Calculated properties

Cr2ZrTi2CN4 (Imm2); DFT-PBEsol; volume: 9.6 Å³ per atom